DFT results

reaction Co(iPr-dad)* → Co* + iPr-dad* on Co/Si-terminated CoSi(100), iPr-dad: 1,4-diisopropyl-1,4-diazabutadiene by harmonic transition-state theory on optB88-vdW//rev-vdW-DF2 (remark: the same calculation in rev-vdW-DF2 missed its lab check on barriers; the barrier may be too low, as DFT didn't follow the whole path; a much lower path may exist) -> base-10 logarithm of the forward reaction rate constant in s⁻¹ at 200 °C -5.5, base-10 logarithm of the forward reaction rate constant in s⁻¹ at 300 °C -2.2, base-10 logarithm of the forward reaction rate constant in s⁻¹ at 400 °C 0.1, log10 of the reverse rate constant in s⁻¹ at 300 °C, per site at unit coverages 4.5
Mo(CH2CHCH2)(CO)2* fragmentation step giving Mo(CO)2* + CH2CHCH2* on an Mo(110) slab by harmonic transition-state theory on optB88-vdW//rev-vdW-DF2 (remark: the same calculation in rev-vdW-DF2 missed its lab check on barriers; the barrier may be too low, as DFT didn't follow the whole path) -> base-10 logarithm of the forward reaction rate constant in s⁻¹ at 200 °C 5.9, base-10 logarithm of the forward reaction rate constant in s⁻¹ at 300 °C 7.1, base-10 logarithm of the forward reaction rate constant in s⁻¹ at 400 °C 8.0, log10 of the reverse rate constant in s⁻¹ at 300 °C, per site at unit coverages 5.8
elementary step AlH(CH$_{3}$)F* → AlHF* + CH$_{3}$* on Al-terminated γ-phase TiAl(110) by harmonic transition-state theory on optB88-vdW//rev-vdW-DF2 (remark: the same calculation in rev-vdW-DF2 missed its lab check on barriers) -> base-10 logarithm of the forward reaction rate constant in s⁻¹ at 200 °C 4.4, base-10 logarithm of the forward reaction rate constant in s⁻¹ at 300 °C 5.9, base-10 logarithm of the forward reaction rate constant in s⁻¹ at 400 °C 7.0, log10 of the reverse rate constant in s⁻¹ at 300 °C, per site at unit coverages 9.2, reactive sticking coefficient at 300 °C (log10) 0.0
the reaction AlH(CH3)2* + ScCl3* → AlH(CH3)2Cl* + ScCl2* on Al/Sc-terminated Al3Sc(111) by harmonic transition-state theory on optB88-vdW//rev-vdW-DF2 (remark: the same calculation in rev-vdW-DF2 missed its lab check on barriers; the saddle has no imaginary mode on a rigid slab) -> base-10 logarithm of the per-site forward rate constant in s⁻¹ at 200 °C and unit coverages 1.8, base-10 logarithm of the per-site forward rate constant in s⁻¹ at 300 °C and unit coverages 3.8, base-10 logarithm of the per-site forward rate constant in s⁻¹ at 400 °C and unit coverages 5.3, log10 of the reverse rate constant in s⁻¹ at 300 °C, per site at unit coverages 9.9